{"compound": "hafnium carbide (Hf₂C)", "space_group": "P3̄m1, No. 164", "system": "in the Ta₂C lattice", "method": "hybrid DFT (HSE06)", "Debye temperature from elastic constants [K]": 383.2}
{"compound": "α-MoB₂", "space_group": "P6/mmm, No. 191", "method": "r2SCAN+rVV10", "Debye temperature from elastic constants [K]": 764.8, "observed": "MoB2 (phase not stated): Debye temperature = 534 K (calorimetric, low temperature, acoustic modes only convention, low-temperature heat capacity)"}
{"compound": "HfSeI2", "space_group": "R3m", "method": "DFT (PBEsol)", "remark": "doubtful: it relaxed to a cell whose proportions differ from the given one's by over 8%", "Debye temperature from elastic constants [K]": 127.0}
{"compound": "lutetium oxide (Lu₂O)", "space_group": "P3̄m1, No. 164", "method": "DFT (PBEsol)", "Debye temperature from elastic constants [K]": 273.8}